Within r2SCAN+rVV10, a lone Y ad-atom on Ag(111) (remark: this method missed its lab check on metal adatoms) is found to have an adsorption energy referenced to the isolated gas-phase atom (negative if bound) of -3.137 eV.

Within RPBE//r2SCAN+rVV10, the reaction NH2(surface) + HCl(g) → Cl(surface) + NH3(g) on GaN(10-10), with one NH2 on each top Ga and one H on each top N, after replacing 2.0 NH2 per nm² by Cl (0.99 nm² cell) (remark: not checked against measurements) is found to have a coverage-averaged reaction energy, 0 → this coverage of -1.08 eV and an average reaction energy from 1.0 per nm² to this coverage of -1.09 eV.

A Cᵢ-Mg_Si pair in 4H-SiC (at a cubic (k) Si lattice site, total spin moment 0 μB in the 0 charge state and 1 μB in the -1 charge state) was studied in r²SCAN (remark: such barriers missed their lab check, and real ones can be far lower), where its classical activation energy for hole capture at charge -1, from the CC diagram equals 1.00 eV and its Marcus hole-capture barrier, q = -1 equals 0.27 eV.

Within PBE0-D3(BJ)/SMD//B3LYP-D4, the aqueous cleavage of the Si-N bond of Si(NH2)2(OH)-N(SiH3)2 (a cluster model of silicon nitride) by H2PO4⁻ (3 further explicit waters, etchant at 1 mol/L, an alternative to the lowest path found, associative path) (remark: this method missed its lab check; ωB97M-V's Si-N barriers are far below those from measured etch rates) is found to have a Δ‡G at 25 °C (greatest increase from the reactants or any preceding local minimum) of 33.5 kJ mol⁻¹.

Within r²SCAN, a Si_Hf-P_Si pair in zircon-type HfSiO₄ (charge -1, C1 symmetry, local vibrational mode: the only one, mainly a stretch of O-P) (remark: may lie within the host's longitudinal optical band) is found to have a fraction of the mode's kinetic energy on one O atom 1.50 Å from the defect P atom of 0.41, a KE(defect P)/KE(mode) of 0.36, a fraction of the mode's kinetic energy on one O atom 1.55 Å from the defect P atom of 0.04, a fraction of the mode's kinetic energy on one O atom 1.56 Å from the defect P atom of 0.04 and an angle between the c axis and the displacement of the defect P atom of 27 °.

Within HSE06 on r2SCAN geometries, an O atom (bonded to 4 In; 3.26 Å from the defect) at an O vacancy holding two H (charge +2; as one H on metal and a hydroxyl; the missing O was bonded to 4 In; nearest metals In at 2.1 Å, In at 2.5 Å, In at 2.6 Å, In at 3.1 Å and In at 3.7 Å) in amorphous InGaZnO_x (In/Ga/Zn molar ratio 3/1/1) (remark: such values missed their lab check; a learned potential made the glass; the sign means little, as η is near 1) is found to have a ¹⁷O quadrupolar coupling constant C_Q of 1.81 MHz.

Within r²SCAN, gold at the Σ13 (510)[001] symmetric tilt boundary of body-centered cubic Mo (segregation site: most open Mo, boundary area per solute atom = 0.76 nm²) (remark: this method missed its lab check) is found to have a segregation energy relative to a substitutional site in bulk Mo (negative = favorable segregation) of -1.32 eV.

Within r²SCAN, an O atom (bonded to 3 In and 1 Ga; to 3 In without the defect; 3.51 Å from the defect) at an O vacancy (charge 0; the missing O was bonded to 1 In, 1 Ga and 2 Zn; nearest metals Ga at 1.7 Å, Zn at 2.0 Å, In at 2.4 Å, Zn at 2.5 Å and Ga at 3.2 Å) in amorphous InGaZnO_x (In/Ga/Zn molar ratio 3/2/1) (remark: such values missed their lab check; a learned potential made the glass) is found to have a ¹⁷O quadrupolar coupling constant C_Q of -2.06 MHz and an EFG asymmetry parameter η of 0.41.

Within optB88-vdW//rev-vdW-DF2, H₂O* → OH* + H* on Ru(101̄5) precovered with 1.2 dmbd nm⁻² (1.69 nm² cell, dmbd: 2,3-dimethylbutadiene) (remark: not checked against measurements) is found to have a ΔEr (each adsorbed species calculated separately) of -0.95 eV.

O in a subsurface interstitial site below the mixed Si–Ti terminated (131) face of C54-phase TiSi₂ (axes a < b < c, the most weakly bound atom of an adsorbed layer of 5.4 O atoms/nm² (4 per cell), with the others left on the surface, most stable site up to 2.15 Å deep) was studied in rev-vdW-DF2 (remark: metastable, as a structure with another adatom moved lies lower), where its vibrational wavenumber of O in the frozen host (lowest of its three modes) equals 303 1/cm, its middle of three vibrational eigenfrequencies with only the O atom free to move equals 411 1/cm and its highest of the three vibrational frequencies of O (host atoms fixed) equals 610 1/cm.

Within HSE06-D3(BJ)//r2SCAN+rVV10 with a ωB97M-V cluster correction, the reaction O-Zr(C5H5)(NMe2)2* + H2 → O-ZrH(C5H5)(NMe2)* + HNMe2 (co-reactant's ligand exchange; following O-H* + ZrCp(NMe2)3 → O-Zr(C5H5)(NMe2)2* + HNMe2; the grafted Zr is bonded to one O of the surface) on hydroxylated α-cristobalite SiO₂(101) (single silanols, 4.9 OH/nm²) (1.63 nm² surface cell) (remark: r2SCAN+rVV10 missed its lab check on barriers; other bonds change too) is found to have a backward activation energy from the adsorbed product complex of 1.24 eV.

Within r2SCAN+rVV10, cluster of 3 Re atoms on Pt(111) (energetically best arrangement flat on the substrate) (remark: the program warned about an electronic state) is found to have a minimum Re-Re interatomic distance in the cluster of 2.38 Å, a d_min(Pt_surf) of 2.55 Å, a net atomic charge summed over the cluster, Bader method of 1.36 e, a μ_spin(cluster), Hirshfeld of 1.0 μ_B and a cluster–support adhesion energy, E_adh (gas-phase cluster fixed in the adsorbed geometry as reference, positive for binding) of 11.93 eV.

Within PBEsol ΔSCF on r2SCAN+rVV10 geometries, a C atom (bonded to 3 H, and to Si of the surface) of intact adsorbed GaMe3 on β-Si₃N₄ (101̄0) surface without adsorbates (at a coverage of 0.76/nm²) (remark: not checked against measurements; partly dissociated, with a bond stretched by over 18%; at best metastable, as a reacted form is lower; less sure, as electrons probably drifted into a level that the hole pulls down) is found to have a C 1s XPS chemical shift vs. gas-phase Ga(CH3)3 (C bonded to 3 H and Ga) of 1.86 eV.

AlHBr₂ on the Al-terminated (110) surface of D0₂₃ ZrAl₃ was studied in detailed balance with unit sticking on rev-vdW-DF2 (remark: this method missed its lab check on binding energies), where its log10(kd/s⁻¹) for desorption at 200 °C equals -7.0, its log10(kd/s⁻¹) for desorption at 300 °C equals -2.8 and its log10(kd/s⁻¹) for desorption at 400 °C equals 0.1.

Al₂O₃/Al₀.₂₅Ga₀.₇₅N(0001) interface with a nearby aluminum vacancy (3.4 Å into the Al₀.₂₅Ga₀.₇₅N from interface 1 (Ga-face (0001) Al₀.₂₅Ga₀.₇₅N against Al₂O₃), site bonded to 4 N) was studied in TASK (remark: one site in one model; a broken-symmetry spin state; the same calculation in HSE06 missed its lab check), where its effective correlation energy U_eff at charge state 0 equals 0.70 eV.

Within r²SCAN, Cu solute atom in the [001]-tilt Σ5 (310) symmetric grain boundary of bcc Ta (segregation site: most open Ta, boundary area per solute atom = 1.04 nm²) (remark: this method missed its lab check) is found to have a segregation energy relative to a substitutional site in bulk Ta (negative = favorable segregation) of 0.96 eV.

Within RPBE on rescaled r2SCAN geometries, an added helium atom in amorphous Ta₂N (in one cell, at the most stable site, with nearby atoms N 2.24, Ta 2.25, N 2.42, N 2.45, N 2.50, Ta 2.81 Å away, without zero-point energy) (remark: not checked against measurements; a cell of the glass isn't fully settled; a learned potential made the glass) is found to have a lowest solution energy per atom vs. He gas of 1.31 eV.

a single Mn adatom on Cu(110) under 1.5% of biaxial compression was studied in transition-state theory on PBEsol with r2SCAN+rVV10's prefactor (remark: not checked against measurements), where its per-path rate constant for hopping in the direction with the second-lowest barrier at 25 °C equals 1.6e-08 s⁻¹, its per-path rate constant for hopping in the direction with the second-lowest barrier at 100 °C equals 0.00020 s⁻¹, its per-path rate constant for hopping in the direction with the second-lowest barrier at 250 °C equals 9.1 s⁻¹ and its per-path rate constant for hopping in the direction with the second-lowest barrier at 400 °C equals 3500 s⁻¹.

A C atom (in C8H13Pt; bonded to H, 2 C and Pt; one of 4 alike) of the adsorbed product of the step Pt(MeCp)Me3 → Pt(MeCp)Me2* + Me* on uncovered (111) face of rhodium (at a coverage of 1.01/nm²) was studied in r2SCAN on r2SCAN+rVV10 geometries (remark: the product may have lower forms; a charge-transfer final state, so the main line may lie higher), where its Bader charge on C in the core-hole state, including the charge of the hole equals -1.22 e and its adsorbate Bader electron gain in the core-hole state (overstates charge transfer) equals 0.87.

Within HSE06 on r2SCAN geometries, an O atom (bonded to 2 Ga and 2 Zn at 1.87 to 2.33 Å) in amorphous InGaZnO_x (In/Ga/Zn molar ratio 1/3/6) (defect-free quenched configuration #6) (remark: such values missed their lab check; a learned potential made the glass) is found to have a ¹⁷O quadrupolar coupling constant C_Q of -3.16 MHz.

An O atom (bonded to 2 Si at 1.62 to 1.66 Å with an angle of 136°; 3.6 Å from the defect's centre; 0.5 Å into the amorphous SiO2 from the interface) at a Si dangling bond (backed by three Si, a centre of the Pb family) (charge 0; spin moment 1 μB; 1.1 Å into the Si from the interface) in a stack of SiO₂/Si(111) interface was studied in PBEsol ΔSCF on HSE06 geometries (remark: atoms' shifts narrowly missed their lab check; one small model of the interface), where its ΔEB^initial(O 1s) vs. the same atom without the defect equals -0.02 eV and its final-state contribution to the O 1s core-level shift relative to the same atom without the defect equals -0.01 eV.

A gain peak (mostly the rock of CH3 bonded to N; the 2nd highest in wavenumber of 3 such) in the infrared difference spectrum (after less before, reacting groups only, field normal to the surface, 20 cm-1 line width) of the step Hf(NMe2)4 → Hf(NMe2)3* + NMe2* on AlN(101̄0) (bare) (0.9 nm² supercell) was studied in r2SCAN+rVV10 (remark: not checked against measurements; the product may have lower forms), where its gain in integrated IR intensity per cell, taken as that of one line of matching height equals 2.4 km/mol.

Within ωB97M-V//ωB97X-D3(BJ), gaseous Zr(NHtBu)(OMe)3 (name: (tert-butylamido)trimethoxozirconium) (remark: not checked against measurements; the ion is at best metastable) is found to have an EA (adiabatic) of -0.50 eV and a vertical photodetachment energy of the anion of 0.50 eV.

Within LAK ΔSCF on r2SCAN geometries, an O atom (bonded to 3 Hf at 2.10 to 2.45 Å and 1 La at 2.29 Å; bonded to the added La; 3.2 Å into the monoclinic HfO2(010) from the electrode's outer plane) at La on Ti's site (1.0 Å outside the electrode's outer plane) in a stack of TiN(001)/m-HfO₂(010)/TiN(001) stack (remark: atoms' shifts narrowly missed their lab check; one small model of the interface; the stack has a lower, rebuilt form; includes a wider rearrangement of the stack) is found to have a XPS binding-energy shift of O 1s from the same atom's defect-free value of 0.42 eV.